## OSiMe3- and OH-terminated amorphous SiO2 (2.1 and 2.1 per nm², respectively), C atom (in C5H9N2, which has no bond to the surface; bonded to H and 2 N) of reacted 1,3-dimethylimidazol-2-ylidene (turned into C5H9N2 (with H from the slab, with no bond to the surface)), coverage 0.69 × 10¹⁴ cm⁻²
r2SCAN on r2SCAN+rVV10 geometries results
remark: one small patch, and a learned potential made the glass; the surface is metastable, as it has a lower form; other products may be lower
Bader charge of C (ground state): 1.01 e
Bader charge of C (with the core hole, counting its charge): -0.16 e
adsorbate's gain of Bader electrons with the core hole (which overstates the charge transfer): 0.12

## am-HfO2 with a surface F concentration of 6.7 at./nm², C atom (bonded to 2 O) of intact adsorbed CO2, coverage 0.84 × 10¹⁴ cm⁻²
r2SCAN on r2SCAN+rVV10 geometries results
remark: one small patch, and a learned potential made the glass; the surface is metastable, as it has a lower form; a bond of the surface opens; less sure, as electrons probably drifted into a level that the hole pulls down
Bader charge of C (with the core hole, counting its charge): 1.10 e
adsorbate's gain of Bader electrons with the core hole (which overstates the charge transfer): 0.43

## clean (110) surface of molybdenum, C atom (in C2H6Al; bonded to 3 H and Al) of the adsorbed product of the step AlHMe2 → AlMe2* + H*, coverage 0.89 × 10¹⁴ cm⁻²
r2SCAN on r2SCAN+rVV10 geometries results
remark: the product may have lower forms
Bader charge of C (ground state): -0.69 e
Bader charge of C (with the core hole, counting its charge): -1.35 e
adsorbate's gain of Bader electrons with the core hole (which overstates the charge transfer): 0.65

## clean (111) surface of platinum, C atom (bonded to H, 2 C and Hf; one of 5 alike) of intact adsorbed HfCp(NMe2)3, coverage 0.94 × 10¹⁴ cm⁻²
r2SCAN on r2SCAN+rVV10 geometries results
Bader charge of C (ground state): -0.17 e
range of the initial-state C 1s shifts over the like atoms (highest less lowest): 0.10 eV